DFT results

We ran DFT (r2SCAN) on CaNb$_{2}$O$_{4}$ [Pnma, No. 62] and found that its magnetic moment per atom is 0.00 Bohr magnetons per atom.

When Ba4Mn3Hf(PO4)8 [C2/m] is calculated with r2SCAN+U (remark: the magnetic order is undecided), the magnetic moment per atom is 0.06 Bohr magnetons per atom.

We ran DFT (r2SCAN) on LuNiAg [Cmcm, No. 63] and found that its magnetic moment per atom is 0.00 Bohr magnetons per atom.

When ZrSn$_{2}$ [Cmcm, No. 63] is calculated with hybrid DFT (HSE06), the magnetic moment per atom is 0.00 Bohr magnetons per atom.